When near-interfacial interstitial H in a stack of nitrided SiO2 on the polar faces of 4H-SiC (1.0 Å into the 4H-SiC from interface 1, the Si face, (0001), of 4H-SiC against nitrided SiO2, bonded to 1 C + 1 Si at charge +1, bonded to 2 Si at charge -1) is calculated with DFT (r2SCAN) (remark: one site in one model; a metastable level in HSE06; the same calculation in HSE06 missed its lab check), the ε(+1/0) − E_VBM, 4H-SiC is 1.77 eV.

We ran DFT (r2SCAN) on an O-vacancy defect near the Al2O3–4H-SiC(0001) interface (2.2 Å into amorphous Al2O3 from interface 2 (C face, (000-1), of 4H-SiC), site bonded to 3 Al) (remark: one site in one model; a metastable level in HSE06; includes a wider rearrangement of the stack; not converged with the cell's size; a lower structure may be missing; the same calculation in HSE06 missed its lab check) and found that its ε(+2/+1) − E_VBM, 4H-SiC is 1.29 eV.